Calculated properties

fcc strontium by PBE+D3 => magnetic moment 0.00 μB/atom
millerite (nickel(II) sulfide) [R3m] by vdW-DF2 => magnetic moment 0.00 μB/atom
palladium [Fm-3m] by r²SCAN+D4 => magnetic moment 0.41 μB/atom
MnPSe3 [R-3] by MS2 (remark: in its own antiferromagnetic order) => magnetic moment 0.00 μB/atom
chromium(II) chloride [Pnnm] by RPBE (remark: it relaxed far from the starting structure; in its own antiferromagnetic order) => magnetic moment 0.00 μB/atom
cobalt carbonate [R-3c] by revTPSS (remark: in its own antiferromagnetic order) => magnetic moment 0.00 μB/atom
CaFeO6Si2 hedenbergite by rev-vdW-DF2 => magnetic moment 0.40 μB/atom
hcp holmium by r²SCAN+rVV10 (remark: 4f moments left out) => magnetic moment 0.59 μB/atom [experiment: saturation moment per atom = 10.34 μB (hcp, 0 K)]
L12 FePd3 by revPBE => magnetic moment 1.08 μB/atom [experiment: saturation moment per atom = 1.1 μB (Cu3Au type, atomically ordered, low temperature)]
CeRu4P12 [Im-3] by HSEsol (remark: in its own antiferromagnetic order) => magnetic moment 0.00 μB/atom
B2 RuZr by r²SCANh => magnetic moment 0.00 μB/atom
Y3Fe5O12 [Ia-3d] by r²SCAN0 => magnetic moment 0.25 μB/atom [experiment: saturation moment per atom = 0.25 μB (garnet, approximate value)]